Computed values

K3WS4 in I-43m, neutral S-on-W antisite, 32-atom cell by HSE06 -> D(E) averaged from about 0.4 eV below to about 0.4 eV above EF 0.374 states/eV per atom
monoclinic Ba6 Ca1 Sr5 in C2/m, #12 by EV93 -> D(E) averaged from about 0.4 eV below to about 0.4 eV above EF 1.623 states/eV per atom